Computed values

| compound | system | theory | remark | electronic energy of the product complex relative to the separated reactants [kJ/mol] |
|---|---|---|---|---|
| reaction in water in which HF, acting with H3PO4, cleaves the Si–O bond of a Si(OH)3-OSiH3 cluster used to model SiO2 | 3 further explicit waters, etchant at 1 mol/L, its parts already together, associative path | ωB97M-V/SMD//B3LYP-D4 | this method missed its lab check | -48.7 |
| breaking of the boron–oxygen bond of B(OH)2–OSi(OH)3, a molecular model of borosilicate glass, by solvent water | 3 further explicit waters, in pure water, associative path | ωB97M-V/SMD//B3LYP-D4 | this method missed its lab check | -43.0 |